First-principles data

At the DFT-HSE06 level, SbI3Br2Cl6 [P-1] shows a calculated band gap of 2.09 eV.
At the DD-RSH-CAM with spin-orbit coupling level, thallium fluoride-I shows a calculated band gap of 4.63 eV.
At the DFT-r2SCAN level, Ba3SnS4 [R3m, no. 160] shows a calculated band gap of 1.67 eV.
According to DD-r²SCANH with spin-orbit coupling, double perovskite barium indium tantalate has a calculated band gap of 6.79 eV.
At the r²SCANh level, wurtzite aluminum nitride [P6_3mc, no. 186] shows a calculated band gap of 5.67 eV. In the lab, AlN (P63mc) shows a band gap of 6.2 eV (2H, direct).
At the DFT-HSE06 level, hexagonal lithium iodate shows a calculated band gap of 5.26 eV. Experiment gives it a band gap of 4.37 eV (298 K).
At the DFT-HSE06 level, Bi2InS4Cl [C2/m, no. 12] shows a calculated band gap of 2.34 eV.
At the DFT-r2SCAN level, ordered Cs0.5K0.5ClF [I4mm, no. 107] shows a calculated band gap of 3.21 eV.
At the DFT-r2SCAN level, ScPd6In [Fm-3m, no. 225] shows a calculated band gap of 0.00 eV.
At the DFT-HSE06 level, Rb2NaBiF6 [P21/c] shows a calculated band gap of 6.45 eV.
At the DFT-HSE06 level, RbKCeTeO6 [R3, no. 146] shows a calculated band gap of 3.85 eV.
According to DFT-r2SCAN, Pd5InP [P4/mmm, no. 123] has a calculated band gap of 0.00 eV.
According to r²SCAN+rVV10, Sr2ScSbO6 [Fm-3m] has a calculated band gap of 4.76 eV.
At the an optimally tuned hybrid with spin-orbit coupling level, Hg2SCN [C2/m, no. 12] shows a calculated band gap of 1.50 eV.
According to DFT-r2SCAN, L12 LaTl3 [Pm-3m, no. 221] has a calculated band gap of 0.00 eV. In the lab, it shows a band gap of 0 eV (AuCu3 type, a metal, no gap).
At the DFT-HSE06 level, Sb3S4Cl [P21/m] shows a calculated band gap of 1.78 eV.
At the DFT-HSE06 level, NaAgAl2Cl8 [I-4] shows a calculated band gap of 5.19 eV.
According to DFT-r2SCAN, RuOsIrBe [P4mm, no. 99] has a calculated band gap of 0.00 eV.
According to DFT-r2SCAN, PbBr4 (lead tetrabromide) [C2/m, no. 12] has a calculated band gap of 1.93 eV.
At the r²SCAN+rVV10 level, K2Li2Th3P4 [P-3m1, no. 164] shows a calculated band gap of 0.00 eV.
According to DFT-HSE06, LaCuOS (lanthanum copper oxysulfide) [P4/nmm, no. 129] has a calculated band gap of 2.89 eV. Measurements on it find a band gap of 3.1 eV (ZrCuSiAs type).
At the DFT-HSE06 level, GaPH3Cl [Cm] shows a calculated band gap of 4.21 eV.
According to r²SCAN+D4, Li2S [Pnma] has a calculated band gap of 4.52 eV.
At the DFT-HSE06 level, Li2Cd3SiAs4 [C2, no. 5] shows a calculated band gap of 0.91 eV.